| crystal | space group | theory | net moment of the non-4f electrons [μB per formula unit] |
|---|---|---|---|
| neodymium cuprate | Cmce | r2SCAN meta-GGA | 0.00 |